DFT results

ωB97M-V/SMD//B3LYP-D4 run on transition state in the aqueous oxidation of the Si-Si bond of SiH3-SiH3 (a cluster model of silicon) by peracetic acid with HF, 3 further explicit waters, etchant at 1 mol/L, its parts already together, one-step oxidation; at this point: 2 Si-O bonds form, Si-Si breaks, O-O breaks and 4 H transfers finished: Wiberg bond index of the Si–Si bond to the leaving group = 0.78, net atomic charge of the silicon centre from intrinsic atomic orbitals = 0.60 e, IAO charge on the leaving Si = 0.34 e, Wiberg index of the developing Si···O bond = 0.40
ωB97M-V/SMD//B3LYP-D4 run on the first transition state in the aqueous cleavage of the Si-Si bond of SiH2(OH)-SiH3 (a cluster model of silicon) by HF, 3 further explicit waters, etchant at 1 mol/L, associative path; at this point: Si-F forms and 2 H transfers finished: Wiberg bond index of the Si–Si bond to the leaving group = 0.95, net atomic charge of the silicon centre from intrinsic atomic orbitals = 0.89 e, IAO charge on the leaving Si = 0.30 e, Wiberg index of the developing Si···F bond = 0.29
ωB97M-V/SMD//B3LYP-D4 run on fourth transition state in the aqueous oxidation of the Si-Si bond of Si(SiH3)2F-SiH3 (a cluster model of silicon) by HO2⁻, 3 further explicit waters, etchant at 1 mol/L, multistep oxidation; at this point: Si-O forms, Si-Si breaks, O-O breaks and H transfer finished: Wiberg bond index of the Si–Si bond to the leaving group = 0.68, net atomic charge of the silicon centre from intrinsic atomic orbitals = 0.78 e, IAO charge on the leaving Si = 0.28 e
ωB97M-V/SMD//B3LYP-D4 run on second transition state in the aqueous cleavage of the Si-Si bond of SiH2(OH)-SiH2SiH3 (a cluster model of silicon) by HF, 3 further explicit waters, etchant at 1 mol/L, associative path; at this point: Si-Si breaks finished: Wiberg bond index of the Si–Si bond to the leaving group = 0.11, net atomic charge of the silicon centre from intrinsic atomic orbitals = 1.42 e, IAO charge on the leaving Si = -0.35 e
ωB97M-V/SMD//B3LYP-D4 run on the intermediate in the aqueous oxidation of the Si-Si bond of Si(OH)3-SiH3 (a cluster model of silicon) by HO2⁻, 6 further explicit waters, etchant at 1 mol/L, multistep oxidation; at this point: adduct finished: Wiberg bond index of the Si–Si bond to the leaving group = 0.81, net atomic charge of the silicon centre from intrinsic atomic orbitals = 1.54 e, IAO charge on the leaving Si = 0.22 e
ωB97M-V/SMD//B3LYP-D4 run on intermediate in the aqueous cleavage of the Si-Si bond of SiH(SiH3)2-SiH3 (a cluster model of silicon) by HO2⁻ (keeping its O-O bond), 3 further explicit waters, etchant at 1 mol/L, associative path; at this point: adduct finished: Wiberg bond index of the Si–Si bond to the leaving group = 0.97, net atomic charge of the silicon centre from intrinsic atomic orbitals = 0.20 e, IAO charge on the leaving Si = 0.38 e, Si–O Wiberg index for the newly created bond = 0.29
ωB97M-V/SMD//B3LYP-D4 run on the first intermediate in the aqueous cleavage of the Si-Si bond of SiH-Si across the dimer of a nine-atom cage cut from Si(100) and capped with H (a cluster model of silicon) by OH⁻, 3 further explicit waters, etchant at 1 mol/L, associative path; at this point: adduct finished: Wiberg bond index of the Si–Si bond to the leaving group = 0.93, net atomic charge of the silicon centre from intrinsic atomic orbitals = 0.44 e, IAO charge on the leaving Si = 0.00 e, Si–O Wiberg index for the newly created bond = 0.40
ωB97M-V/SMD//B3LYP-D4 run on the first transition state in the aqueous oxidation of the Si-Si bond of Si(SiH3)F2-SiH3 (a cluster model of silicon) by H2SO5, 3 further explicit waters, etchant at 1 mol/L, its parts already together, multistep oxidation; at this point: Si-O forms and H transfer finished: Wiberg bond index of the Si–Si bond to the leaving group = 0.91, net atomic charge of the silicon centre from intrinsic atomic orbitals = 1.15 e, IAO charge on the leaving Si = 0.32 e, Wiberg index of the developing Si···O bond = 0.35